Relaxed structures from a DFT study of N on O's site near the interface of amorphous Al2O3 on amorphous InGa3Zn2O8

They can include metastable forms and reference structures, such as a clean host or a free molecule. Learned potentials proposed many of the starting structures, and made any amorphous part.

A periodic cell (Al104Ga60In20NO315Zn40, charge +5), relaxed in HSE06:
540
Lattice="11 11 0 -11 11 0 0 0 25.3497" pbc="T T T"
Ga -2.66 3.925 0.249
O -3.135 9.382 0.206
O 7.892 9.382 0.202
O 0.305 9.936 0.276
Ga -2.716 14.946 0.273
In 2.572 14.901 0.348
O 0.286 20.915 0.284
In 2.488 3.889 0.438
O 5.512 7.144 0.398
O -5.417 7.185 0.585
Zn -3.524 11.306 0.6
Zn 7.567 11.331 0.647
Zn -7.411 11.684 0.697
Zn 3.655 11.705 0.697
Ga -1.409 9.106 0.915
Ga -5.483 16.246 0.915
Ga 5.548 16.244 0.914
Ga -1.4 20.098 0.939
Ga 3.426 7.317 0.971
Ga 3.466 18.346 0.956
O -2.043 5.486 1.097
O 3.668 5.452 1.125
O -2.082 16.528 1.054
O 3.694 16.472 1.093
In -0.013 6.19 1.24
O 1.518 7.728 1.181
O -5.111 14.233 1.198
O 5.845 14.217 1.172
In -0.015 17.219 1.247
O 1.544 18.734 1.16
O -2.027 2.855 1.618
O -2.01 13.9 1.63
Zn -0.087 2.891 1.705
O -7.707 10.116 1.746
O 3.309 10.131 1.723
O 0.39 12.052 1.742
O -7.963 13.316 1.682
O 3.013 13.348 1.66
Zn -0.061 13.931 1.668
O 0.359 1.011 1.767
Zn -9.549 9.682 1.903
Zn 1.472 9.697 1.881
O -1.988 10.552 2.124
O 8.999 10.557 2.123
O 6.283 11.372 2.123
O -4.696 11.376 2.151
O 0.792 4.478 2.327
O -1.125 7.791 2.292
O -1.119 18.793 2.343
O 0.689 15.537 2.381
Ga -4.928 13.103 2.614
Ga 6.039 13.104 2.589
O -4.995 5.531 2.739
Zn -2.69 6.405 2.74
O -7.025 7.825 2.725
O 3.98 7.82 2.698
O -5.002 16.564 2.722
Zn -2.714 17.408 2.719
O 7.223 8.036 2.923
O -3.745 8.017 3.003
Ga -0.676 11.4 3.096
Ga 10.294 11.386 3.148
Zn -2.343 3.644 3.31
Ga -5.356 7.293 3.312
Ga 5.633 7.317 3.336
Zn -2.319 14.652 3.337
Ga 3.876 9.922 3.43
In -3.688 10.018 3.394
In 7.29 10.029 3.397
Ga 2.817 13.052 3.437
Ga -7.112 9.896 3.451
Ga -8.134 13.019 3.457
O 0.387 9.842 3.563
O 0.371 20.837 3.602
O 0.975 6.73 3.843
O 4.648 13.547 3.838
Ga -0.266 8.076 3.902
O 7.25 13.408 3.947
O -6.308 13.535 3.865
Zn -6.193 15.573 3.855
Zn 4.783 15.578 3.852
O 0.986 17.787 3.916
O -3.724 13.399 3.992
Ga -0.295 19.085 3.99
Ga 1.315 4.831 4.069
O -8.109 11.362 4.137
O 2.872 11.388 4.106
Ga 1.271 15.887 4.085
Zn 2.819 7.162 4.227
O -1.016 1.84 4.283
O -2.331 5.239 4.288
O -0.992 12.806 4.284
O -2.343 16.266 4.291
Zn 2.85 18.176 4.269
O -5.53 9.819 4.371
O 5.447 9.791 4.35
O 1.819 2.977 4.569
O 3.156 5.251 4.644
O 1.745 13.983 4.57
O 3.126 16.24 4.645
O 8.592 10.672 4.922
O -7.963 8.938 5.017
O 2.997 8.934 4.953
O -2.445 10.659 4.974
O -5.775 7.248 5.13
O 5.218 7.251 5.137
Zn -9.364 10.314 5.098
Zn 1.626 10.339 5.075
Ga -2.668 12.498 5.246
Ga 8.283 12.511 5.225
O -1.011 7.954 5.534
Ga -5.481 13.451 5.582
Ga 5.46 13.453 5.553
O -5.091 15.266 5.578
O 5.878 15.259 5.575
O -0.971 19.003 5.677
Zn -0.331 2.927 5.833
O 0.536 4.688 5.793
Zn -0.271 13.933 5.818
O 0.531 15.732 5.824
Ga -6.272 8.9 5.946
Ga 4.654 8.882 5.92
In -3.235 4.997 6.182
O 6.644 12.212 6.211
In -3.225 16.034 6.2
Zn 4.762 5.85 6.321
O -4.267 12.273 6.347
Zn 4.779 16.859 6.337
O -2.272 2.888 6.48
In 2.436 3.79 6.522
Zn -0.296 6.298 6.522
O -2.167 13.865 6.49
In 2.424 14.843 6.491
In -2.002 9.43 6.587
O 0.598 10.302 6.649
In 9.025 9.544 6.655
O 4.017 13.43 6.73
Zn -0.295 17.294 6.667
O 0.604 21.29 6.674
O -6.902 13.42 6.779
O -6.35 10.472 7.029
O 4.531 10.452 6.968
O 7.005 9.139 7.139
O -3.968 9.094 7.218
O 0.91 2.434 7.38
O 1.265 7.06 7.411
Ga 6.298 10.814 7.429
O -1.876 5.78 7.471
Ga -4.577 10.804 7.536
O 0.891 13.522 7.512
O -1.869 16.694 7.537
O -4.757 5.952 7.631
O -4.725 17.011 7.589
O 3.622 5.065 7.691
O -6.777 8.041 7.683
O 4.169 8.037 7.679
Ga 0.836 8.765 7.707
Zn -9.458 11.61 7.696
Zn 1.425 11.642 7.7
O 3.594 16.072 7.685
O 1.212 18.047 7.651
Ga 0.817 19.785 7.775
O 8.655 11.211 8.032
O -2.374 11.201 8.225
O -0.967 8.795 8.282
Ga 4.347 12.877 8.447
In -3.038 13.239 8.353
In 7.908 13.185 8.407
Ga -6.516 12.832 8.484
O -0.935 20.004 8.511
Zn 2.836 6.718 8.55
Ga -7.134 9.752 8.614
Ga 3.805 9.758 8.602
Zn 2.927 17.746 8.565
In 6.104 7.816 8.657
In -4.866 7.734 8.764
O 3.044 11.676 8.828
O 6.019 12.139 8.768
Ga -5.665 15.799 8.842
O -8.932 9.436 8.898
O 2.015 9.368 8.944
O -7.878 11.697 8.883
O -4.857 12.087 8.913
O -3.971 14.966 8.948
Ga 5.317 15.786 8.895
Ga 0.244 2.643 9.14
O 6.988 14.931 9.062
Zn -2.282 4.976 9.182
Ga 0.208 13.605 9.26
Zn -2.45 16.207 9.315
O -1.477 3.096 9.473
O 0.17 0.786 9.582
Ga -1.498 7.635 9.605
O 5.412 9.655 9.59
O 0.148 11.717 9.581
O -6.569 14.254 9.649
O 4.3 14.277 9.636
O 1.544 3.795 9.734
O -5.593 9.545 9.668
Ga 9.532 10.843 9.691
O -1.506 14.062 9.734
Ga -1.466 10.683 9.786
O 4.886 6.286 9.877
O -3.23 7.128 9.902
O 4.691 17.28 9.887
O -3.253 18.484 9.914
Ga -1.474 18.934 9.904
O 1.347 14.779 10.137
O -0.86 6.054 10.205
O -0.942 17.249 10.231
Zn -9.194 10.96 10.294
Zn 1.835 10.991 10.3
O 2.261 6.77 10.566
Zn 6.215 11.197 10.604
O 8.18 11.84 10.592
O -0.95 9.089 10.731
Zn -4.744 10.966 10.714
Ga 2.975 3.149 10.752
Ga 2.997 14.279 10.919
O 2.171 17.878 10.889
O -1.12 20.421 11.038
In 0.794 5.263 11.068
O -2.767 11.032 11.122
In 0.692 16.505 11.122
O 2.899 9.825 11.34
O -8.242 9.767 11.394
O -8.682 12.619 11.536
Zn -3.369 6.086 11.637
Ga 4.135 6.187 11.56
O 2.412 12.643 11.56
In -1.957 2.434 11.681
Ga 2.191 8.244 11.726
Ga 4.183 17.42 11.686
Zn -3.662 18.048 11.702
O -0.118 3.407 11.914
In -1.847 14.139 11.853
O -3.063 15.768 11.863
O 3.25 4.54 11.954
O -5.816 11.896 12.061
O 3.46 15.65 12.087
Ga 2.077 19.303 12.121
O -2.875 4.305 12.16
O 5.338 11.862 12.218
O -5.085 6.827 12.324
O -0.645 12.411 12.416
O 5.785 6.236 12.46
Ga -1.118 8.55 12.465
Zn -7.468 11.093 12.529
Zn 3.64 11.089 12.571
O -0.319 15.414 12.594
O 3.466 7.449 12.834
O -2.613 7.58 12.816
O 0.667 8.103 12.81
O -0.742 0.964 12.908
Ga 1.029 1.421 12.901
Ga -2.15 11.333 12.893
Ga 1.118 12.395 12.9
Ga -1.159 20.192 12.895
O 8.171 8.254 12.999
O -7.5 7.584 13.064
O -3.129 12.909 13.109
Al -4.247 15.935 13.099
O 0.739 5.482 13.176
O 0.485 19.119 13.159
Ga -4.946 12.862 13.32
Ga -4.304 8.158 13.37
O -5.353 14.632 13.482
Al 0.026 3.957 13.585
O 1.928 10.955 13.649
Zn 3.746 4.09 13.732
O -4.476 9.965 13.706
O -9.083 10.989 13.657
Ga 6.219 12.513 13.708
Zn 4.342 15.218 13.71
O -1.343 9.861 13.761
O 8.059 13.032 13.752
O 6.029 14.46 13.785
Al -3.2 3.974 13.879
O 1.296 2.825 14.049
O 1.5 13.769 14.011
Al 0.787 6.902 14.124
Al 0.468 15.161 14.093
Ga 7.083 8.875 14.358
O 6.541 10.583 14.401
O 9.61 9.997 14.533
O 1.34 16.594 14.467
O -1.419 4.066 14.563
Al 3.745 7.514 14.597
O -3.642 16.697 14.624
Ga 9.42 11.963 14.705
O -3.509 5.564 14.815
Al -7.034 7.814 14.824
O -7.164 9.674 14.849
Al 0.802 18.305 14.757
O 4.309 16.885 14.938
O 4.17 5.74 14.96
O -0.686 7.268 14.969
Al -5.562 10.492 14.999
O -5.643 12.314 15.011
O -5.114 7.734 15.087
O 5.663 7.741 15.096
O 3.315 9.219 15.142
O 2.104 6.822 15.222
N -2.063 11.812 15.249
Al -1.023 9.009 15.342
Al -8.76 10.492 15.313
Al 1.994 10.47 15.332
O 5.392 12.553 15.437
O 3.246 3.484 15.548
Al 5.803 5.833 15.597
Al -2.185 6.521 15.646
O -1.272 12.689 15.591
O 3.229 14.684 15.621
O -0.793 18.314 15.554
O 2.364 18.415 15.562
Al -5.068 5.928 15.677
Al 2.726 16.529 15.668
O 0.097 14.697 15.769
Al -2.462 17.53 15.786
O -0.383 1.971 15.947
Al 1.469 2.572 15.852
Al 2.553 5.205 15.942
Al 1.698 13.693 15.863
O -2.556 8.336 15.978
O 8.014 8.319 15.998
O 0.461 9.739 16.032
O 0.764 20.59 15.969
O 0.881 4.343 16.132
O -2.808 11.32 16.114
Al 6.425 11.258 16.143
O -8.626 12.06 16.072
O 2.147 12.057 16.124
Al -6.259 13.675 16.145
Al -1.117 20.087 16.084
O 8.26 11.414 16.172
Al -1.012 3.712 16.366
Al 4.748 13.927 16.364
O -5.228 15.139 16.391
O -5.212 9.865 16.604
O 5.813 15.331 16.62
O -2.149 15.999 16.645
Al -4.179 8.387 16.714
Al -1.399 14.4 16.655
O -2.739 3.062 16.818
Al 4.001 9.292 16.778
O 5.638 9.837 16.812
O -1.834 5.325 16.903
Al 6.283 8.161 16.968
O -4.082 6.536 17.123
O -3.092 13.741 17.067
O -4.208 17.342 17.097
O -6.725 7.71 17.21
Al -3.532 4.56 17.297
O 4.33 7.657 17.286
Al -3.761 15.377 17.341
O -8.065 10.168 17.428
O 2.566 16.437 17.443
O 2.753 10.215 17.456
Al 8.203 12.496 17.557
O 2.746 5.368 17.674
Al -6.555 9.368 17.662
O -6.568 12.932 17.685
Al 1.177 20.615 17.716
O 1.661 2.589 17.841
Al 1.04 9.623 17.847
Al -3.052 12.177 17.795
O 4.148 13.154 17.811
O 1.471 13.748 17.803
Al -8.247 12.06 17.907
O 6.53 12.095 17.875
Al 2.684 12.023 17.998
O -0.808 20.189 17.99
Al 2.93 18.042 18.109
O -0.576 3.537 18.233
O 1.56 7.973 18.232
Al 1.293 4.393 18.303
Al 3.026 7.002 18.312
O 1.417 18.957 18.262
O -0.951 14.332 18.358
Al 1.49 15.434 18.442
O -3.983 8.624 18.493
O -0.591 9.149 18.506
O -10.011 11.201 18.536
O -4.444 11.504 18.507
O 0.178 16.584 18.549
Al 0.058 1.879 18.555
O 0.261 5.789 18.638
O 6.926 8.397 18.59
O 0.988 11.327 18.632
O -1.532 11.808 18.563
O 9.474 11.969 18.631
Al -0.02 12.872 18.732
Al -3.6 6.887 18.93
O -3.354 4.82 19.038
Al -1.39 5.114 18.978
O -3.414 15.757 19.048
Al -3.658 17.715 18.991
O -1.894 17.762 18.971
Al -0.161 18.327 18.955
Al -0.111 7.467 19.066
Al -1.467 15.953 19.073
O -1.878 6.898 19.152
Al 5.247 12.541 19.152
Al 9.575 10.325 19.318
Al -5.814 12.503 19.282
O -6.276 9.362 19.446
Al -1.41 10.295 19.526
O -7.551 11.866 19.642
O 4.711 9.162 19.73
Al -4.487 9.974 19.663
O 3.508 11.751 19.664
Al 6.418 9.669 19.795
O 3.53 17.808 19.752
O -4.934 6.443 20.032
O 3.544 6.755 19.961
O 1.951 4.258 20.099
O 6.048 6.338 20.137
O 6.08 13.883 20.138
O 2.08 15.315 20.123
O 8.133 10.045 20.201
O -4.907 13.801 20.202
O 0.601 1.877 20.255
O -2.899 10.29 20.373
Al -9.898 11.142 20.447
O 6.007 11.412 20.369
O 0.631 12.983 20.359
O 2.034 9.681 20.548
Al 6.284 15.674 20.471
Al -6.01 7.787 20.557
O -8.801 9.722 20.554
Al 1.104 11.202 20.561
Al -4.828 15.595 20.598
O -1.088 4.734 20.696
Al 3.73 10.242 20.716
O -5.354 11.37 20.714
O 0.268 18.408 20.671
O -0.423 21.282 20.741
O 0.274 7.452 20.791
Al -7.128 10.454 20.755
O -1.105 15.716 20.77
Al 2.999 5.431 20.928
Al 4.973 7.655 20.871
O -0.479 10.517 20.941
Al 3.11 16.561 20.906
Al 1.391 3.026 21.248
O -4.628 8.787 21.235
Al 1.506 14.096 21.317
O 4.439 4.498 21.424
O 6.443 8.711 21.416
Al 6.757 12.718 21.442
O 4.522 15.614 21.366
Al 1.808 19.179 21.522
Al 0.165 5.79 21.611
Al 1.766 8.149 21.609
Al -4.31 12.658 21.605
Al 0.182 16.821 21.649
O -7.245 8.321 21.799
O 3.608 8.436 21.936
Al 7.814 9.663 21.916
O 8.406 13.393 21.906
O -3.701 4.905 21.989
O 1.917 6.249 22.046
Al -3.288 9.655 21.984
O -2.649 13.378 21.979
O -3.738 15.876 22.043
O 1.957 17.338 21.978
Al -2.037 4.225 22.102
O -9.899 11.385 22.25
Al -2.088 15.219 22.16
O 1.208 11.424 22.336
O -8.253 13.423 22.27
O 2.863 13.478 22.26
O 0.52 3.975 22.414
O 4.078 10.991 22.407
O 0.633 15.085 22.438
O -7.059 10.927 22.554
Al 4.332 14.383 22.616
Al -0.26 21.208 22.591
Al -0.258 10.264 22.695
O 7.188 11.165 22.728
Al -6.798 14.305 22.694
O 5.159 6.668 22.847
O -1.811 9.094 22.777
O -3.905 11.144 22.821
O 5.778 13.408 22.803
O -1.758 20.079 22.754
O -1.119 5.96 22.865
O -5.31 13.397 22.885
O -1.109 16.986 22.882
O 0.917 19.836 23.024
O 0.883 8.866 23.081
Al -8.478 11.824 23.075
Al 2.679 11.864 23.069
O -5.878 6.48 23.208
Al -4.338 5.796 23.385
Al -6.702 7.962 23.434
Al -4.398 16.862 23.368
Al 4.28 8.04 23.502
Al -5.566 10.866 23.538
Al 5.521 10.906 23.462
Al 8.753 12.713 23.521
Al -1.642 7.476 23.551
Al -2.203 12.766 23.591
Al -1.656 18.484 23.582
O -1.669 3.596 23.917
O -0.894 11.602 23.929
O 10.08 11.564 23.886
O -1.639 14.616 23.923
O -3.344 7.156 23.955
O -5.471 9.159 24.019
O -3.361 18.175 23.958
Al 0.092 3.99 24.081
O 5.516 9.227 24.065
Al 0.121 15.037 24.09
O -6.893 14.495 24.441
O 4.188 14.533 24.372
O 2.96 8.025 24.635
O -8.012 8.056 24.599
O -8.856 11.576 24.727
O 2.229 11.612 24.716
Al 5.807 13.61 24.737
O -4.36 15.661 24.747
O -4.283 4.625 24.776
Al 1.124 8.411 24.803
Al -5.237 13.605 24.778
Al 1.15 19.417 24.779
O 5.192 11.901 24.874
O 7.602 12.95 24.857
O -3.404 12.997 24.879
O 0.963 5.183 25.006
O -0.654 7.732 24.997
Al -4.33 8.213 25.015
Al 6.67 8.257 25.012
O -5.791 11.865 24.966
O 0.993 16.21 25.03
O -0.641 18.728 25.005
O 0.586 2.633 25.108
O 0.634 13.664 25.078
Al 0.448 0.776 25.264
Al 0.529 11.805 25.252
